First-principles data

Task: estimate the PBEsol result for Sn2Cd2S3Se (P4/mmm).
Answer: density of states within about 0.2 eV of the Fermi level 0.172 states/eV per atom

Q: What does r2SCAN+rVV10 give for Pd5PtC2 (#5)?
A: The density of states within about 0.2 eV of the Fermi level is 0.418 states/eV per atom.